* ScIn2N3 (Cmc2_1): HSE06 calculated bandgap energy 1.81 eV
* Ca6Se3TeS2 (C2/m): r2SCAN (remark: doubtful) electron band mass 0.40 mₑ
* Heusler Co2MnGa: r2SCAN frequency of the lowest Γ-point optical mode (negative values denote imaginary frequencies) 227.3 cm-1
* K2MgH3F (Immm), at 1.5 GPa: r2SCAN+D4 V/N 14.6 Å3/atom